DFT results

HSE06 hybrid DFT predicts that the (110) facet of In$_{3}$PtY$_{4}$ [P4/mmm, No. 123] (7.5 Å thick layer) has a theoretical band gap of 0.00 eV.

r2SCAN+SOC gives the (11$\bar{2}$0) facet of NbZr$_{2}$HfN$_{4}$ [R$\bar{3}$m, No. 166] (8.0 Å thick layer) (remark: doubtful: it includes the strain energy of another functional's geometry) a surface energy of 2.74 J/m².

MACE-MPA-0 (machine-learned potential) gives Ca4Cu2S3O3 [C2] a ΔE$_{f}$ of -1.77 eV/atom.

SevenNet-0 (machine-learned potential) predicts that neutral interstitial Ca (Ca$_\text{i}$) in AlGa$_{4}$Zn$_{3}$Ca$_{2}$ [P$\bar{4}$m2, No. 115] (30-atom supercell, referenced to the pure elements) has a defect formation enthalpy ΔH$_{f}$ of 1.58 eV.

SevenNet-l3i5 (machine-learned potential) gives a Zn substitutional on Pt (Zn$_\text{Pt}$) in Ga$_{3}$PtSr [I4mm, No. 107] (substitution level 1/5) an energy of substitution of 1.41 eV.

r2SCAN meta-GGA gives an As substitutional on S (As$_\text{S}$) in CuBSSe [Cc, No. 9] (substitution level 1/10) a theoretical widest DOS gap near the Fermi level E$_{F}$ of 1.514 eV and a theoretical energy gap between occupied and unoccupied states of 0.000 eV.

WC gives magnesium hafnate (MgHfO$_{3}$) [R$\bar{3}$, No. 148] (remark: doubtful: it includes the strain energy of another functional's geometry) a ΔE$_{f}$ of -3.30 eV/atom.

HSE06 hybrid DFT gives a neutral Rb vacancy in Rb2Li2ZrTe4 [C2] (36-atom cell) a theoretical widest DOS gap near the Fermi level E$_{F}$ of 2.322 eV and a theoretical energy gap between occupied and unoccupied states of 0.000 eV.

BEEF-vdW predicts that CsRbPdSe2 [C2/m] has a shear modulus (VRH average) of 11.07 GPa, an E$_{VRH}$ of 28.78 GPa, a highest zone-center phonon frequency of the computed cell of 209.2 cm⁻¹, a polycrystalline Poisson's ratio ν (Hill average) of 0.299, a longitudinal wave speed c$_{L}$ in a polycrystal of 2.826 km/s and a polycrystalline shear wave velocity of 1.512 km/s.

r2SCAN meta-GGA predicts that a neutral B interstitial defect (B$_\text{i}$) in PdRh$_{2}$ [P$\bar{3}$m1, No. 164] (27-atom supercell, Pd-rich conditions) has a defect formation enthalpy ΔH$_{f}$ of -0.47 eV.

r2SCAN+rVV10 predicts that a Li substitutional on Sc (Li$_\text{Sc}$) in wolframite-type scandium niobate (substitution level 1/8) has a total spin moment per cell of 2 μ_B and a largest local magnetic moment (spin contribution) of 0.652 μ_B.

r2SCAN meta-GGA gives Cl substituting for Se (next to 1 Ca and 5 La) in CaLa4Se5 [I4/m] (1 in 15) an energy of substitution of 0.91 eV.

r2SCAN meta-GGA predicts that a neutral B interstitial defect (B$_\text{i}$) in Nb$_{5}$SrO$_{8}$ [P4/m, No. 83] (28-atom supercell, referenced to the pure elements) has a defect formation enthalpy ΔH$_{f}$ of -0.02 eV.

PBEsol+DMFT gives a (100) film of Co3Si (about 8 Å thick, with Fe for the outermost Co) a theoretical band gap of 0.00 eV.

HSE06 hybrid DFT gives the (11$\bar{2}$0) facet of AlCaAsO [P6$_{3}$mc, No. 186] (5.8 Å thick layer) a mean nearest-neighbour distance of 2.014 Å, a separation of the film's two opposite outermost atomic planes of 4.410 Å and a closest atom–atom distance of 1.694 Å.

r2SCAN meta-GGA predicts that the (100) facet of ZnAu$_{2}$Ca$_{2}$ [P4/mbm, No. 127] (7.3 Å thick layer) has a mean nearest-neighbour distance of 2.799 Å, a separation of the film's two opposite outermost atomic planes of 6.211 Å and a closest atom–atom distance of 2.672 Å.

PBEsol+SOC gives the (001) facet of Co$_{3}$Ru$_{2}$ [Immm, No. 71] (12.6 Å thick layer) (remark: doubtful: it includes the strain energy of another functional's geometry) a surface energy of 3.39 J/m².

r2SCAN meta-GGA gives the (100) facet of FeCd$_{4}$OSe$_{4}$ [I$\bar{4}$, No. 82] (9.1 Å thick layer) a total magnetic moment per atom of 0.40 μB per atom.

DFT-LDA gives a Pd substitutional on Ag (Pd$_\text{Ag}$) (next to 5 Ag and 7 Al) in Al$_{5}$Ag$_{4}$ [C2/m, No. 12] (substitution level 1/12) a near-Fermi-level density of states (DOS, window half-width ≈ 0.4 eV) of 0.310 states/eV per atom.

DFT (PBEsol) predicts that the (001) surface of LiRuO3 [P21/m] (14.2 Å film) has a surface energy of 0.88 J/m².

mBEEF gives a neutral vacancy on the Te sublattice (V$_\text{Te}$) in a sheet of AlGeTe$_{3}$ (cell size N$_{atoms}$ = 40) a theoretical widest DOS gap near the Fermi level E$_{F}$ of 1.509 eV and a theoretical energy gap between occupied and unoccupied states of 1.509 eV.

HSE06 hybrid DFT predicts that Ti$_{4}$HfN$_{4}$ [I4/m, No. 87] has a theoretical band gap of 0.00 eV.

DFT (PBEsol) predicts that a neutral Al vacancy (site 1 of 6) in NiCu3Al6 [P3m1] (30-atom cell) has a near-Fermi-level density of states (DOS, window half-width ≈ 0.4 eV) of 0.201 states/eV per atom.

HSE06 hybrid DFT predicts that Sn$_{6}$V$_{6}$Hf [P6/mmm, No. 191] has a theoretical band gap of 0.00 eV.